Formula  Space group  System  Theory  Remark  Result
AlBN2  R3m  under biaxial strain of +0.5% in the (0001) plane  PET-MAD-S 1.6 (machine-learned potential)  -  lowest ω_opt(Γ) (< 0 if imaginary) 319.9 cm-1
zirconium disulfide  -  two-dimensional structure, uniaxial strain ε_yy = +2.4%, y in-plane and ⊥ shortest lattice vector  GFN1-xTB (tight binding)  -  lowest ω_opt(Γ) (< 0 if imaginary) 147.9 cm-1
CsN2  I4/mmm  -  LDA  -  lowest ω_opt(Γ) (< 0 if imaginary) 177.5 cm-1
SrAl2HfO6  P4/mmm  -  PBEsol  -  lowest ω_opt(Γ) (< 0 if imaginary) -219.2 cm-1
ZnTiCSe  R3m  -  PBE  -  lowest ω_opt(Γ) (< 0 if imaginary) 81.44 cm-1
CdCl2-type NiCl2  R-3m  -1% biaxial strain in the (0001) plane  vdW-DF-C09  -  lowest ω_opt(Γ) (< 0 if imaginary) 177.6 cm-1
Ti2GaP3  P-6m2  -  PET-OMat-S (machine-learned potential)  -  lowest ω_opt(Γ) (< 0 if imaginary) 102.5 cm-1
lanthanum copper oxyselenide  P4/nmm  under biaxial strain of -2% in the (001) plane  PBE  -  lowest ω_opt(Γ) (< 0 if imaginary) 65.15 cm-1; average high-frequency dielectric constant 8.069; mean long-wavelength refractive index 2.841
ZrTiN2  P4/mmm  uniaxial strain ∥ [001]: +1%, transverse dimensions constant  PET-OMat-S (machine-learned potential)  -  lowest ω_opt(Γ) (< 0 if imaginary) 213.3 cm-1
B1 zirconium nitride  -  under biaxial strain of -0.75% in the (001) plane  AM05  -  lowest ω_opt(Γ) (< 0 if imaginary) 493.4 cm-1
AgCuAl  P3m1  -  MACE-MPA-0 (machine-learned potential)  -  lowest ω_opt(Γ) (< 0 if imaginary) 77.39 cm-1
Ga5P3As2  R3m  -  PET-OMat-S (machine-learned potential)  -  lowest ω_opt(Γ) (< 0 if imaginary) 46.76 cm-1
LuPb2AsSe6  P4/mmm  -  SevenNet-0 (machine-learned potential)  -  lowest ω_opt(Γ) (< 0 if imaginary) -143.6 cm-1
Ca2OF2  Cmmm  -  PBEsol  -  lowest ω_opt(Γ) (< 0 if imaginary) 45.53 cm-1
InAlO3  R3c  -  PBE  -  lowest ω_opt(Γ) (< 0 if imaginary) 140.6 cm-1; average high-frequency dielectric constant 4.227; mean long-wavelength refractive index 2.056; extraordinary minus ordinary refractive index -0.066
BaCoSnS4  I-4  -  SevenNet-0 (machine-learned potential)  -  lowest ω_opt(Γ) (< 0 if imaginary) -43.71 cm-1
TiMoSi2  Pmm2  -  MACE-MPA-0 (machine-learned potential)  doubtful: it relaxed to a cell whose proportions differ from the given one's by over 8%  lowest ω_opt(Γ) (< 0 if imaginary) 82.94 cm-1
GeS  -  sheet, -1.5% biaxial strain in its plane  MACE-MPA-0 (machine-learned potential)  -  lowest ω_opt(Γ) (< 0 if imaginary) 83.10 cm-1
HfZrTi2N4  Pmmm  under biaxial strain of +1.6% in the (010) plane  MACE-MPA-0 (machine-learned potential)  -  lowest ω_opt(Γ) (< 0 if imaginary) 47.64 cm-1
InGaSeTe  P-6m2  -  PET-OMat-S+D3(BJ) (machine-learned potential)  -  lowest ω_opt(Γ) (< 0 if imaginary) 20.87 cm-1
ZnHgI4  P-4m2  under biaxial strain of +1.2% in the (001) plane  PBE+D3(BJ)  -  lowest ω_opt(Γ) (< 0 if imaginary) 14.65 cm-1
hexagonal cadmium sulfide  -  +1% uniaxial strain parallel to [11-20]  PBEsol  -  lowest ω_opt(Γ) (< 0 if imaginary) 43.68 cm-1
Sr3O2S  P-3m1  -  PBEsol  -  lowest ω_opt(Γ) (< 0 if imaginary) 84.73 cm-1; average high-frequency dielectric constant 4.461; mean long-wavelength refractive index 2.112; extraordinary minus ordinary refractive index -0.022
SnSi2  I-4m2  +0.8% biaxial strain in the (110) plane  PET-MAD-S 1.6 (machine-learned potential)  -  lowest ω_opt(Γ) (< 0 if imaginary) 71.98 cm-1
CaSi6N8  Imm2  -  PBEsol  -  lowest ω_opt(Γ) (< 0 if imaginary) -25.52 cm-1; average high-frequency dielectric constant 4.633; mean long-wavelength refractive index 2.152
selenium  P3_121  under biaxial strain of +1.5% in the (0001) plane  PBE+D3(BJ)  -  lowest ω_opt(Γ) (< 0 if imaginary) 121.6 cm-1
MgTaNbO6  P-421m  -0.8% uniaxial strain along [001]  PBEsol  -  lowest ω_opt(Γ) (< 0 if imaginary) -48.79 cm-1; average high-frequency dielectric constant 5.528; mean long-wavelength refractive index 2.351; extraordinary minus ordinary refractive index 0.097
BaSnSO6  F-43m  -  MACE-MPA-0 (machine-learned potential)  -  lowest ω_opt(Γ) (< 0 if imaginary) 114.4 cm-1
CoCl2  -  sheet, +2.4% biaxial strain in its plane  PBE  -  lowest ω_opt(Γ) (< 0 if imaginary) 146.7 cm-1
Sc2Nb2Al3  P6/mmm  -  PET-MAD-S 1.6 (machine-learned potential)  -  lowest ω_opt(Γ) (< 0 if imaginary) 141.5 cm-1
Lu2LaAlO6  I4/m  -  MACE-MPA-0 (machine-learned potential)  -  lowest ω_opt(Γ) (< 0 if imaginary) -266.8 cm-1
wurtzite gallium antimonide  P6_3mc  -1% uniaxial strain parallel to [11-20]  PBEsol  -  lowest ω_opt(Γ) (< 0 if imaginary) 36.74 cm-1